{"compound": "CaCu4P2", "space_group": "R-3m", "method": "r2SCAN", "energy of formation [eV per atom]": -0.48}
{"compound": "hexagonal Na3P", "method": "PBEsol", "lattice constant a [Å]": 4.928, "lattice constant c [Å]": 8.779, "density [g/cm³]": 1.798, "mean distance to the nearest neighbour [Å]": 2.870, "experiment": "a = 4.99 Å (Na3As type), density 1.74 g/cm³"}
{"compound": "NiIr", "space_group": "P4/mmm, #123", "method": "optB86b-vdW", "density of states within about 0.2 eV of the Fermi level [states/eV per atom]": 1.206, "mean Fermi velocity [10⁵ m/s]": 3.677, "Drude plasma energy (mean over directions) [eV]": 7.154, "Drude plasma energy (in the basal plane) [eV]": 7.362, "Drude plasma energy (along c) [eV]": 6.720, "resistivity times mean free path, ρλ (mean over directions) [10⁻¹⁶ Ω m²]": 4.908}
{"compound": "AlW2HfN4", "space_group": "P3m1, #156", "method": "PBEsol", "remark": "without LO-TO splitting", "top optical phonon [cm⁻¹]": 753}
{"compound": "GaSc5N6", "space_group": "P2/m, #10", "method": "LAK", "remark": "doubtful: it includes the strain energy of another functional's geometry", "energy of formation [eV per atom]": -1.75}
{"compound": "ZrSHCl", "space_group": "R3m, #160", "method": "r2SCAN+D3(BJ)", "mean electron mass [electron masses]": 1.03}
{"compound": "PdPt5", "space_group": "Cmmm, #65", "system": "shear strain of +3% between the [001] and [100] directions", "method": "r2SCAN+D3(BJ)", "density of states within about 0.2 eV of the Fermi level [states/eV per atom]": 1.649, "energy relative to the unstrained cell [meV/atom]": 3.052, "shear stress [GPa]": 2.290}
{"compound": "Cu4Si", "space_group": "Im-3m, #229", "method": "AM05", "energy of formation [eV per atom]": 0.39}
{"compound": "Au2In2BiSb", "space_group": "P-4m2", "system": "+2% biaxial strain in the (001) plane", "method": "r2SCAN", "volume [Å³ per atom]": 26.2}
{"compound": "H4NBr phase III", "system": "-0.75% uniaxial deformation along [100]", "method": "r2SCAN+D3(BJ)", "lowest optical phonon at the zone centre (negative if imaginary) [cm⁻¹]": 73.95}
{"compound": "Sn2Ru", "space_group": "I4/mcm, #140", "system": "(110) biaxial strain, ε = +1%", "method": "r2SCAN", "strain normal to the (110) plane [%]": -0.737}
{"compound": "InSbSe", "space_group": "Pm, #6", "method": "SCAN+rVV10", "volume [Å³ per atom]": 33.2}